KAg3Au2 [P6/mmm] | r²SCAN | ρph(300 K) along the best-conducting direction (r2SCAN) 3.83 μΩ·cm | resistivity ratio of the least conductive to the most conductive direction at the r2SCAN level 3.41 | phonon contribution to the resistivity at 77 K (Ziman formula, r2SCAN meta-GGA) 1.63 μΩ·cm | r2SCAN phonon-limited TCR at 300 K 0.340 % per K | Drude momentum relaxation time at T = 300 K calculated with r²SCAN 18.5 fs | ħω_p (r²SCAN) 6.05 eV
Si3C2 [I41/amd] | r²SCAN+rVV10 | enthalpy of formation 0.0 eV per atom
YRh2Si2 [I4/mmm] | r²SCAN | enthalpy of formation -1.2 eV per atom
anti-ThCr2Si2-type La2BiO2 | r²SCAN | shear modulus 32 GPa | elastic modulus (E) 82 GPa